First-principles data

GaBNP in C2/m, no. 12, 2D form, 2 ML
functional: rVV10
energy of cleavage: 0.51 J/m2

TiPtSe₄ in C2/m, no. 12, 2D form, 2 ML
functional: optB88-vdW
energy of cleavage: 0.44 J/m2

SnGeSb₄Te₈ in C2/m, no. 12, 2D form, 1L
functional: r2SCAN+rVV10
remark: doubtful: two programs disagree under rev-vdW-DF2
energy of cleavage: 0.31 J/m2

AsP₃ in Cm, no. 8, 2D form, 4 ML
functional: rVV10
energy of cleavage: 0.40 J/m2

Ge2PtS2Te2 in C2/m, sheet, 2 layers
functional: HSE06+D3
energy of cleavage: 0.28 J/m2

HfSe3 in P21/m, sheet, 2 layers
functional: r2SCAN+D3(BJ)
energy of cleavage: 0.39 J/m2

HfSnS4 in C2/c, sheet, 1 layer
functional: rVV10
energy of cleavage: 0.34 J/m2

HfSn₂Se₆ in R3̄, no. 148, 2D form, 1L
functional: HSE06+D3
energy of cleavage: 0.21 J/m2